| Compound | Space group | Method | Theoretical energy gap [eV] |
|---|---|---|---|
| Bi2HgTe3 | P-3m1 | r2SCAN meta-GGA | 0.3 |
| hexagonal scandium(III) iodide (ScI3) | P63/mcm, No. 193 | r²SCAN+rVV10 | 1.4 |
| cubic ZrIn2Cl6 | Fm-3m, No. 225 | HSE06 hybrid DFT | 3.7 |
| monoclinic V2AlCoO8 | Cm, No. 8 | HSE06 hybrid DFT | 3.4 |